DFT-PBEsol predicts that YLu3Ni4Sb4 in P-43m has a G$_{VRH}$ of 66.67 GPa, an E$_{Hill}$ of 165.3 GPa, a Γ-point frequency of the computational cell's topmost phonon branch of 219.2 cm-1, a ΔH$_{mix}$ relative to LuNiSb (F$\bar{4}$3m) and YNiSb (F$\bar{4}$3m) of 1.947 meV/atom, a Poisson's ratio (Hill) of 0.240 and a polycrystalline P-wave velocity of 4.578 km/s.

PBE0@PBE predicts that Ge5SSeTe3(010) surface in Cm (8.2 Å thick) has a calculated VBM–CBM gap of 1.93 eV.

DFT-PBE predicts that the (11-20) surface of Pb3Sn2S2Se3 in R-3m (8.6 Å film) has a surface formation energy of 0.19 J m-2.

DFT-PBEsol gives the point defect In$_{\mathrm{Sc}}^{0}$ (site 2 of 2) in rhombohedral Sc$_4$InN$_5$ in #166 (30-atom simulation cell) a mean outward displacement of first-shell atoms from the defect site of 0.075 angstrom and a displacement d$_{max}$ of the most displaced host atom of 0.075 angstrom.

DFT-r2SCAN predicts that the (11-20) surface of K4ZnP2 in R-3m (5.7 Å film) has a calculated direct band gap of 0.776 eV.

DFT-r2SCAN gives the point defect Cd$_{\mathrm{In}}$ (site 2 of 2) in trigonal In$_2$GaP$_3$ in #156 (1-in-8 replacement) an a of 4.053 angstrom, a cell length c of 10.04 angstrom, an average bond length at the dopant site (4 nearest neighbors) of 2.524 angstrom and a lattice volume change on a per-atom basis of -0.318 %.

DFT (LDA) gives the point defect Pb$_{\mathrm{In}}$ in wurtzite InN in #186 (1-in-18 replacement) a calculated HOMO-LUMO energy gap ΔE$_{HL}$ of 0.000 eV.

DFT-r2SCAN predicts that the point defect V$_{\mathrm{Ta}}^{0}$ (site 1 of 2) in orthorhombic Ta$_3$NbC$_4$ in #65 (32-atom simulation cell) has a mean outward displacement of first-shell atoms from the defect site of 0.043 angstrom and a displacement d$_{max}$ of the most displaced host atom of 0.097 angstrom.